{"formula": "a-InGaZnO4 obtained at a quenching rate of 3 K ps⁻¹", "case": "O atom (bonded to 3 Ga; 2.54 Å from the defect) at an O vacancy (charge +2; the missing O was bonded to 2 Ga and 1 Zn; nearest metals Ga at 1.9 Å, Ga at 2.0 Å, Zn at 2.7 Å, Zn at 2.8 Å and Zn at 3.2 Å)", "xc": "HSE06 on r2SCAN geometries", "remark": "such values missed their lab check; a learned potential made the glass", "quadrupole coupling C_Q of ¹⁷O [MHz]": 5.36}
{"formula": "amorphous oxide with a metal composition of In:Ga:Zn = 3:1:1", "case": "O atom (bonded to 2 In and 1 Ga; 2.78 Å from the defect) at interstitial H (charge +1; as a hydroxyl; nearest metals Zn at 2.4 Å, In at 2.6 Å, Ga at 2.7 Å, In at 3.1 Å and In at 3.1 Å)", "xc": "LAK on r2SCAN geometries", "remark": "such values missed their lab check; a learned potential made the glass", "quadrupole coupling C_Q of ¹⁷O [MHz]": 3.43}